r2SCAN+rVV10 predicts that aniline adsorbed on Ru(0001), with a full layer of H in fcc hollows (coverage 0.99 per nm², intact) has a shortest nonbonded C···Ru distance between adsorbate C and surface Ru of 3.58 Å and a maximum adsorption-induced C–N bond length change of -0.016 Å.
transition-state theory on r2SCAN+rVV10 predicts that one triplet O2 molecule in amorphous carbon-doped silicon oxide (SiCOH) with a methyl/Si molar ratio of unity (represented by Si22C22O33H66) (remark: not checked against measurements; the glass is a bond-switching model; the search can miss sites where the gas takes an electron or reacts; uncertain by an order of magnitude or more; a real film may be far more permeable; in some cells a lower path may be missing, or what the saddle joins is unconfirmed, or the barrier is only a lower bound for its path, or the top is approximate, as no saddle converged, or the gas only turns or shifts at the saddle, or one of the path's saddles is unconfirmed, so the barrier may be too low) has a log10 of the permeability coefficient in mol/(m·s·Pa) at infinite dilution and 25 °C, median over 5 simulation cells of -16.2, a log10 of the permeability coefficient in mol/(m·s·Pa) at infinite dilution and 200 °C, median over 5 simulation cells of -15.5 and a log10 of the permeability coefficient in mol/(m·s·Pa) at infinite dilution and 400 °C, median over 5 simulation cells of -15.1.
LAK on r2SCAN geometries predicts that an O atom (bonded to 4 In; 3.62 Å from the defect) at an O vacancy holding one H (charge +1; as H on metal; the missing O was bonded to 1 In and 2 Zn; nearest metals Zn at 1.5 Å, Zn at 1.6 Å, In at 2.5 Å, Ga at 2.9 Å and Zn at 3.4 Å) in a-InGaZnO4 (low density, 5.53 g/cc) (remark: such values missed their lab check; a learned potential made the glass) has an oxygen-17 quadrupolar coupling C_Q of 3.02 MHz.
LC-ωPBE-D3(BJ)/SMD//B3LYP-D4 with no outer waters predicts that the aqueous conversion of [Ge(C3H2O4)(OH)3(H2O)]⁻ (distorted octahedral, singlet, ligand bound by 2 carboxyl O) to [Ge(C3H2O4)(OH)3]⁻ (trigonal bipyramidal, singlet, ligand bound by 2 carboxyl O) (balanced by liquid water; ligand, in any protonation state: malonate) (remark: not checked against measurements) has a ΔG°(25 °C) of -20.4 kJ/mol.
r2SCAN+rVV10 predicts that the reaction [C4H7O2]* + Ru(tmm)(CO)3 → [C4H7O2]Ru(tmm)(CO)2* + CO (Ru(tmm)(CO)3 = tricarbonyl(trimethylenemethane)ruthenium) at a full inhibitor layer of butanoic acid (bound by nPrCOOH + OH* → C4H7O2* + H2O; 3.4 per nm²), less one molecule per cell, on a-SiO2 with a surface OH coverage of 4.1 per nm² (1.45 nm² cell) (remark: an unconfirmed saddle; one patch of a glass that a learned potential made; the slab has a lower form) has a net Bader charge of the reacting O atom at the TS of -1.25 e, a net Bader charge of the reacting Ru atom at the TS of 0.90 e and a net Bader charge of the reacting C atom at the TS of 1.14 e.
ωB97M-V//ωB97X-D3(BJ) predicts that the gas-phase ion-pair formation e⁻ + Si(CH2SiMe3)Cl3 → SiCl3⁻ + CH2SiMe3⁺ (rearranged) + e⁻ (remark: not checked against measurements) has a thermodynamic threshold energy at 0 K of 7.46 eV.
HSE06 on r2SCAN+rVV10 geometries predicts that NaCl-type AlN with 25% Zn and 12.5% V substitution on the cation sublattice (stress-free, one quasi-random Al30Zn12V6N48 cell) (remark: the same calculation in r2SCAN+rVV10 missed its lab check) has a relative energy with respect to the wurtzite phase of 356.4 meV per formula unit.
r2SCAN on HSE06 geometries predicts that a Cd_{Si} center in Si (silicon) (charge -1, spin 1/2, about Cs symmetry, nucleus: Si with 4 Si at 2.36 Å, 5.84 Å from the atom with the most spin, mean of 2 alike) (remark: sensitive to the k-mesh; the isotropic part lacks core polarization) has a ²⁹Si Fermi contact term of -9.36 MHz and a ²⁹Si anisotropic HFCC A_aniso (A∥ = A_iso + 2A_aniso) of -1.95 MHz.
RPBE//r2SCAN+rVV10 predicts that the etch step *MoOF + *F → MoOF2(g) (the Mo is an adatom, and takes F from the terrace) on Mo(110) with 8.0 F/nm² on the terrace (1.12 nm² cell) (remark: not checked against measurements; a lower path may exist; other bonds change too) has a reaction barrier of 0.75 eV and an E_a,rev (from the adsorbed products) of 0.43 eV.
PBE0-D3(BJ)//ωB97X-D3(BJ) gives the gas-phase dissociative ionization e⁻ + SiMe(NH2) → SiMe⁺ + NH2 + 2 e⁻ (remark: not checked against measurements) a thermodynamic threshold energy at 0 K of 11.48 eV.
B2GP-PLYP-D3(BJ)//ωB97X-D3(BJ) predicts that Cl⁻ formation via the gas-phase ion-pair process CCl + e → Cl⁻ + C⁺ + e (remark: not checked against measurements) has a thermodynamic threshold energy at 0 K of 11.84 eV.
r2SCAN+rVV10 gives a freestanding (001)-oriented monoclinic Hf0.5Zr0.5O2 (P21/c) thin film with a thickness of 6 cation layers (Hf and Zr in alternate planes, with 2 HF taken up on each face per 27 Å² cell) (remark: not checked against measurements; sensitive to the arrangement of H) an abs. face-to-face vacuum-level offset of 1.24 eV and an IP − IP_bare (each from the bulk valence band edge and averaged over both faces) of -0.31 eV.
r2SCAN-D4//PBE0-D3(BJ) predicts that the gas-phase reaction Ba(EtCp)2 → Ba(EtCp) + EtCp (remark: not checked against measurements) has a BDE_298 of 354.6 kJ/mol.
transition-state theory on ωB97M(2)//PBE0-D3(BJ) gives the gas-phase reaction BiH2(OEt) → BiH3 + MeCHO (remark: not checked against measurements) a log10 k∞ (s⁻¹) at 200 °C of -9.7, a log10 k∞ (s⁻¹) at 300 °C of -5.7 and a log10 k∞ (s⁻¹) at 400 °C of -2.8.
HSE06 on r2SCAN+rVV10 geometries gives wurtzite CaO (stress-free, space group P63/mmc) (remark: not checked against measurements; the wurtzite cell's phonons weren't tested) a computed VBM–CBM gap of 4.65 eV.
PBEsol on r2SCAN+rVV10 geometries gives an isolated slab with 5 metal-atom layers built from bulk non-polar Pbcn HfO2 in the (111) orientation (indexed on a 4.9 × 5.7 × 5.2 Å cell, at +1.5% biaxial strain, bare) (remark: not checked against measurements) a surface energy γ (mean of both faces, relative to the equally strained crystal) of 1.36 J/m2, a formation energy from unstrained monoclinic (P21/c) bulk of 570.5 meV per cation, an energy of the bulk counterpart under the same strain above the strain-free bulk P21/c phase of 148.2 meV per cation and an abs. face-to-face vacuum-level offset of 0.00 eV.
ωB97M-V/SMD//B3LYP-D4 with no outer waters gives [Si(H3SiO4)2(OH)2](aq) (tetrahedral, singlet, ligand bound by 2 O, protonated at O ×6; ligand, in any protonation state: silicate) a WBI(Si–O_ligand) of 0.70 and a silicon–hydroxo Wiberg bond order (WBO) of 0.77.
ωB97X-D3(BJ) gives gaseous Hf(OB(OSiH3)2)(CH3O)(MeCp)(CH3) a μ_tot of 3.24 D.
optB88-vdW//rev-vdW-DF2 predicts that the reaction SiHCl3* → SiHCl2* + Cl* on Ni/Si-terminated NiSi(111) precovered with 2.6 Si per nm² (1.16 nm² cell) (remark: not checked against measurements) has a ΔE_r (each adsorbed species calculated separately) of -0.71 eV.
rev-vdW-DF2//r2SCAN+rVV10 gives the ligand transfer F* + Hhfac → hfac* + HF, which hands hfac to a top Hf atom (originally bonded to 6 F) on HfF4(-111) surface (1.78 nm² cell) (remark: r2SCAN+rVV10 missed its lab check on barriers) an activation barrier relative to the adsorbed state of 0.66 eV, a transition-state energy vs. reactants at infinite separation of -0.13 eV, an E_a,rev (from the adsorbed products) of 0.67 eV and an overall barrier height with desorption, max(E_j − E_i) for state j after state i of 0.66 eV.
GGA-PBEsol predicts that pyrite-type rhodium diselenide (Pa-3, cubic) (r2SCAN structure) has a resistivity–mean free path product, constant-λ approximation of 12.3 ×10⁻¹⁶ Ω m².
RPBE//rev-vdW-DF2 predicts that NO adsorbed on W(110) (remark: the same calculation in rev-vdW-DF2 missed its lab check on binding energies; some starts fell apart, so it may be short-lived) has a Gibbs free energy change on adsorption (harmonic) at 200 °C and 10 Pa of -1.76 eV, a Gibbs free energy change on adsorption (harmonic) at 300 °C and 10 Pa of -1.50 eV and a Gibbs free energy change on adsorption (harmonic) at 400 °C and 10 Pa of -1.24 eV.
r²SCAN gives an O atom (bonded to 2 Ga and 1 Zn; 3.00 Å from the defect) at an O vacancy holding one H (charge +1; as H on metal; the missing O was bonded to 2 Ga and 2 Zn; nearest metals Zn at 1.8 Å, Zn at 2.0 Å, Ga at 2.5 Å, Zn at 3.0 Å and Ga at 3.0 Å) in amorphous Ga-Zn oxide (Ga:Zn = 1:1) (remark: such values missed their lab check; a learned potential made the glass) an oxygen-17 quadrupolar coupling C_Q of 4.59 MHz and a η (EFG) of 0.15.
r²SCAN predicts that polar orthorhombic (space group No. 29) HfO2 co-substituted with Al (6.25% of cation sites) and Ce (3.12% of cation sites) plus compensating O-site vacancies (1.56% of O sites) (stress-free, one quasi-random Hf29Al2CeO63 cell, single domain, axis 1 the long one and 3 along the polarization as counted from fluorite) (remark: not checked against measurements) has a second-order elastic constant C44 of 86 GPa, a second-order elastic constant C55 of 67 GPa and a second-order elastic constant C66 of 113 GPa.